First-principles data

compound & symmetry & system & method & remark & result \\
\hline
Al & Fm$\bar{3}$m, No. 225 & Zn randomly substituted for Al, 25.0 defects per 100 lattice sites & DFT-PBEsol & - & r.m.s. atomic displacement √⟨u²⟩ relative to the lattice sites 0.03 Å; ε$_{max}$, largest principal strain against the volume-matched perfect crystal, in any cell, ±2 pp 1.5 % \\
Pca2_1 Hf$_{0.5}$Zr$_{0.5}$O$_{2}$(001) ferroelectric capacitor with Si-terminated CoSi$_{2}$(001) electrodes under short-circuit boundary conditions & - & 8 cation planes thick, ordered alloy, fluorite-type CoSi2 strained to fit the film, abrupt single-domain model, polarization counted from cubic fluorite, with 1/2 O added for each outermost cation at its top interface, polarized toward the top interface, planes counted from the interface that the polarization points away from & r2SCAN+rVV10 & not checked against measurements; the electrode is strained by up to 5.1% & g(E$_{F}$) for cation layer 7 0.0057 per eV per cation; g(E$_{F}$) for cation layer 8 0.091 per eV per cation \\
interstitial Li in amorphous Ta$_{50}$N$_{32}$O$_{18}$ & - & initially placed in the largest voids and relaxed, averaged over sites & DFT-r2SCAN & this method missed its lab check; a learned potential made the glass; the glass settled further at some sites; single hops understate the barrier to diffusion & E$_{m}$ of the easiest single hop 1.56 eV; solution energy at the saddle point of the lowest-barrier hop, relative to bulk Li 0.19 eV \\
amorphous Ga-Zn mixed oxide with a molar Ga-to-Zn ratio of 5:1 & - & Ga atom (bonded to 5 O; 3.49 Å from the defect) at an O vacancy holding two H (charge 0; as two H on metals; the missing O was bonded to 3 Ga; nearest metals Ga at 1.7 Å, Ga at 1.9 Å, Ga at 2.3 Å, Ga at 3.3 Å and Ga at 3.4 Å) & LAK on r2SCAN geometries & such values missed their lab check; a learned potential made the glass & C_Q(⁷¹Ga) 9.9 MHz \\